First-principles data

Within r²SCAN, a neutral Cu vacancy in CrPt6Cu (space group Fm-3m) (32-atom cell) (remark: doubtful) is found to have a net spin moment of the cell of 13.14 μB. Within PBEsol, RbNaPtC6N6 (space group P312) is found to have a transverse speed of sound in a polycrystal of 1.669 km/s and an elastic Debye temperature of 205.7 K. Within vdW-DF3-opt1, HfNb2Mo8 (110) (space group C2/m) (film thickness 9.3 Å) is found to have a density of states within about 0.2 eV of the Fermi level of 0.995 states/eV per atom. Hf on the Ba site (Hf_{Ba}) in BaNiO3 (space group P63mc) (1 out of 6) was studied in HSE12, where its calculated widest gap near the Fermi level equals 2.519 eV, its calculated gap between filled and empty levels equals 0.278 eV, its net spin moment of the cell equals 2 μB and its largest spin moment on one atom equals 0.888 μB. A neutral Tl vacancy (V_{Tl}) (site 2 of 2) in AuTlSb (space group Pna21) (supercell size: 24 atoms) was studied in PBEsol, where its density of states within about 0.4 eV of the Fermi level equals 0.330 states/eV per atom. Within PET-OMAD-S (machine-learned potential), a neutral Zn-on-Te antisite (Zn_{Te}) in Cd3ZnS3Te (space group P3m1) (32-atom supercell, referenced to the pure elements) is found to have a formation energy of 1.84 eV. Within rVV10, a sheet of FeCoTe4 (space group P2/m) (2-layer stack) is found to have a cleavage energy of 0.68 J/m². Within SevenNet-l3i5 (machine-learned potential), a neutral Pd vacancy (V_{Pd}) (9-fold site) in GdPdIn (space group P31m) (27-atom supercell, referenced to the pure elements) is found to have a formation energy of 1.78 eV. Within r²SCAN, Rh3Co4 (11-20) (space group R-3m) (film thickness 5.2 Å) is found to have a calculated band gap of 0.00 eV. A neutral Co vacancy (V_{Co}) in NbCo2Pt (space group P4/mmm) (supercell size: 32 atoms) was studied in PBEsol, where its density of states within about 0.4 eV of the Fermi level equals 0.685 states/eV per atom, its spin polarisation near the Fermi level equals -20.18 %, its net spin moment of the cell equals 4.49 μB and its largest spin moment on one atom equals 0.492 μB. Within LDA, In on the Zn site (In_{Zn}) in MgCdZn2Te4 (space group Amm2) (1 out of 8) (remark: doubtful: it includes the strain energy of another functional's geometry) is found to have a substitution energy of 0.97 eV. The (100) surface of Mg2C3 (space group Pnnm) (10.5 Å film) was studied in LDA, where its calculated smallest direct gap equals 1.450 eV. Cd on the Ni site (Cd_{Ni}) in O1-NiO2 (Cd doping level: 16.7%) was studied in rVV10, where its net spin moment of the cell equals 2 μB and its largest spin moment on one atom equals 0.234 μB. In on the Mg site (In_{Mg}) (13-fold site) in Mg6RhAg (space group C2/m) (1 out of 24) was studied in PBEsol, where its density of states within about 0.4 eV of the Fermi level equals 0.325 states/eV per atom. Cs2BaCd2O4 (010) (space group C2/m) (film thickness 5.9 Å) was studied in rVV10, where its ionization energy equals 3.78 eV. Within r²SCAN, a neutral Cu-on-Al antisite (Cu_{Al}) (site 5 of 6) in Pt3CuAl6 (space group P3m1) (supercell size: 40 atoms) is found to have a density of states within about 0.4 eV of the Fermi level of 0.191 states/eV per atom. Within r²SCAN, Mg5LaAg4 (space group P4/mmm) is found to have a density of states within about 0.4 eV of the Fermi level of 0.427 states/eV per atom. Se on the P site (Se_{P}) (site 2 of 5) in In4Ga2P5As (space group Cm) (1 out of 15) was studied in GAM (remark: doubtful), where its substitution energy equals 0.34 eV. A neutral Zr-on-Hf antisite (Zr_{Hf}) in ordered Hf0.75Zr0.25C (space group Pm-3m) (64-atom supercell, referenced to the pure elements) was studied in PBEsol, where its formation energy equals 0.15 eV. KNaHg2Br6 (space group R-3) was studied in PET-MAD-S 1.6 (machine-learned potential), where its shear modulus (Hill average) equals 3.53 GPa, its Young's modulus (Hill average) equals 9.53 GPa, its elastic constant C11 equals 22.72 GPa, its elastic constant C12 equals 13.03 GPa, its elastic constant C13 equals 4.65 GPa and its elastic constant C33 equals 12.74 GPa. Within rev-vdW-DF2, a (110) film of Ca5Zn4Ge (thickness t ≈ 10 Å (ordered-cell indices), Sr substitution at the outermost Ca sites) is found to have a work function of 2.78 eV. Y2TaNbSe8 (space group C2) was studied in r²SCAN, where its volume equals 24.9 Å³ per atom. Within HSEsol, Ta substituting for Ti (site 2 of 2) in Ti3VC3 (space group Cmcm) (1 in 12) is found to have a density of states within about 0.4 eV of the Fermi level of 0.259 states/eV per atom. Within PBEsol, a (100) film of ThPd2Ge2 (thickness ≈ 8 Å) is found to have a density of states within about 0.2 eV of the Fermi level of 0.756 states/eV per atom.